BaSeS3 [Pnma] by r2SCAN+rVV10 => energy separation between the two highest valence bands 0.00 eV
SnSeS [C2/m] by r2SCAN+rVV10 => magnitude of the S quadrupole coupling constant 9.51 MHz, position of the highest-frequency peak in the sulfur NQR spectrum 4.77 MHz